DFT results

PBEsol gives the (100) facet of Ti2Nb3Ru5 [C2/m, #12] (film thickness 19.4 Å) a surface energy of 2.65 J/m2.
r2SCAN gives a zinc-on-gallium substitution (Zn_Ga) in D03 Fe3Ga (site fraction 1/8) a lattice constant a of 5.796 Å, a mean distance from the doped site to its 8 nearest neighbours of 2.494 Å and a change in volume per atom of 0.077 %.